Computed values

Li$_2$Si$_4$O$_9$ (space group P$\bar{1}$) by HSE06 → calculated band gap 7.05 eV